Formula, Space group, Functional, Remark, ω_max(Γ) [cm⁻¹]
NbWS2Se2, R3m, rVV10, without LO-TO splitting, 385